DFT results

Crystal; System; Theory; Remark; Core-level Cu 2p3/2 binding energy (from the Fermi level, calibrated to one measured line) [eV]; Core-level Cu 2p3/2 binding-energy shift (relative to the substrate's own line) [eV]; Initial-state part of the Cu 2p3/2 shift (relative to the substrate's own line) [eV]; Final-state (screening) part of the Cu 2p3/2 shift (relative to the substrate's own line) [eV]
bare Cu(111); "surface Cu atom (bonded to 9 Cu, and to O of the adsorbate; 0.1 Å above the adsorbate-free surface's top heavy atom; one of 2 alike) beside the adsorbed product of the step MoO2Cl2 → MoO2Cl* + Cl*, coverage 1.14 per nm²"; r2SCAN ΔSCF on r2SCAN+rVV10 geometries; "its lab check passed, but had no case like this; the product may have lower forms"; 932.68; -0.13; -0.03; -0.10